[diffusion Monte Carlo on cohesion (with LDA's fixed nodes)] NaBe2BC2 (Pnma): DMC cohesive energy = 4.91 eV/atom